* antifluorite lithium sulfide (Fm-3m, cubic), neutral Li vacancy (VLi), supercell of 48 atoms, under sulfur-rich conditions: PBEsol energy of formation 1.35 eV
* triclinic InGaB2As3Sb (P1, triclinic): MACE-MPA-0 (machine-learned potential) volume 20.6 Å³ per atom
* triclinic CsPbSe3 (P-1, triclinic): HSE06 heat of formation -0.62 eV atom⁻¹
* tetragonal IrNiO4 (I41md, tetragonal): PBEsol bulk modulus K 236 GPa
* Sr2Ta2O7 (C2/m), Cl substituting for O (3-fold site), 1 in 21: r²SCAN (remark: doubtful: differences from other cells or methods may come from unequal k-meshes, smearings or other settings) largest atomic spin magnetic moment 0.233 μ_B
* Hf5ZnSb3 (P63/mcm): r²SCAN cell parameter a 8.564 Å, lattice parameter c 5.741 Å [observed: a = 8.514, c = 5.747 Å (Hf5Sn3Cu type)]
* VNbO4 (P2/c): MACE-MPA-0 (machine-learned potential) bulk modulus K 176 GPa
* tetragonal Pd2Cu (I4/mmm, tetragonal), Zn on the Cu site (ZnCu), substitution level 1/9: r²SCAN cell parameter a 2.751 Å, lattice parameter c 10.98 Å, mean dopant-site bond length (CN = 12) 2.666 Å, ΔV_atom/V_atom 0.330 %
* CoPtCu2 (I-4m2), (100) surface, 5.5 Å film: r²SCAN mean nearest-neighbour distance 2.569 Å, separation of the film's two opposite outermost atomic planes 3.726 Å, smallest interatomic separation 2.553 Å
* MnCoSn4, thin (100)-oriented layer, ~10 Å thick: PBEsol net magnetization 0.54 μ_B/atom
* HfTa5C6 (C2/m), Ti substituting for Ta (site 3 of 3), 1 in 15: SevenNet-l3i5 (machine-learned potential) substitutional energy -0.86 eV
* WMo4S4Se6, As on the S site (AsS) (site 4 of 4) in a sheet, doped with 25% arsenic: r²SCAN cell parameter a 3.274 Å, unit cell dimension b 28.12 Å, distance between the outermost atomic planes 3.536 Å, mean dopant-site bond length (CN = 3) 2.570 Å, relative change in area per atom -0.036 %
* ScAg2Zn (Cmcm), (001) surface, 6.9 Å film: LDA workfunction 3.84 eV
* tetragonal RhPdCu6 (P4/mmm, tetragonal), neutral Pd vacancy (VPd), 32-atom simulation cell, with respect to the elemental phases: MACE-MPA-0 (machine-learned potential) energy of formation 1.71 eV
* tetragonal ZrPd2Cu (100) surface (I4/mmm, tetragonal), d_slab = 7.9 Å: BEEF-vdW (remark: doubtful: it includes the strain energy of another functional's geometry) surface energy 1.82 J/m2
* rhombohedral Ba4Zn3 (R-3m, rhombohedral), neutral Ba vacancy (VBa) (7-fold site), supercell of 28 atoms, under zinc-rich conditions: r2SCAN+D3(BJ)-ATM+SOC (remark: doubtful: it includes the strain energy of another functional's geometry) energy of formation 1.52 eV
* ferroelectric orthorhombic zirconia (110) surface, d_slab = 7.3 Å: PBEsol E_vac − E_VBM 5.81 eV
* cubic ordered Ta0.5Nb0.5W (110) surface (Fm-3m, cubic), d_slab = 11.3 Å: HISS (remark: doubtful: it includes the strain energy of another functional's geometry) surface energy 3.31 J/m2
* monoclinic Sr2BiSbO2Te3 (Cm, monoclinic): MACE-MPA-0+D3(BJ) (machine-learned potential) bulk modulus K 38 GPa
* ZnCd3Se4 (P-43m), Hg substituting for Zn, 1 in 4: vdW-DF-cx (remark: doubtful: it includes the strain energy of another functional's geometry) substitutional energy 0.74 eV
* rhombohedral La3CoBi (R-3m, rhombohedral), Al on the Co site (AlCo), substitution level 1/7: PBEsol substitutional energy 2.68 eV
* monoclinic La3YNi8 (Cm, monoclinic): PBEsol average DOS within approximately ±0.4 eV of the Fermi level 0.637 states/eV per atom
* tetragonal AuAsO4 (I-4, tetragonal): HSE06 volume 13.9 Å³ per atom
* monoclinic Mg25Sn2Te27 (Cm, monoclinic), close dopant pair: MS0 (remark: doubtful: it includes the strain energy of another functional's geometry) defect pairing energy (negative when pairing is favourable) -0.021 eV
* TaNb2WC4 (R3m), (11-20) surface, 7.8 Å film: HSEsol average DOS within approximately ±0.2 eV of the Fermi level 0.284 states/eV per atom
* rhombohedral In2Ga3Al2P7 (R3m, rhombohedral): r2SCAN50 calculated widest band gap in the vicinity of the Fermi level 4.155 eV, calculated energy gap between occupied and unoccupied states 4.155 eV
* rhombohedral TiVSnS6 (R3, rhombohedral), free-standing 2D crystal, 2-layer: vdW-DF3-opt1 (remark: doubtful: the cells may differ in a second way, such as a distortion that only some of them made, so their differences needn't come from the stated change) workfunction 5.99 eV
* CaMgGa2Al, thin (100)-oriented layer, about 11 Å thick, with indium in place of the outermost aluminum: LDA calculated energy gap 0.00 eV
* 1T-HfSe2 (P-3m1), sheet, 2 layers: LDA E_vac − E_CBM 5.33 eV
* MoMn2Si (C2/m): PET-OMat-S (machine-learned potential) bulk modulus K 256 GPa
* orthorhombic Zr3As2 (100) surface (Pnma, orthorhombic), d_slab = 10.5 Å: PBEsol workfunction 3.82 eV
* monoclinic SrAlNbO5 (C2/c, monoclinic), Ta on the Nb site (TaNb), substitution level 1/4: HSE06 calculated widest band gap in the vicinity of the Fermi level 4.852 eV, calculated energy gap between occupied and unoccupied states 4.852 eV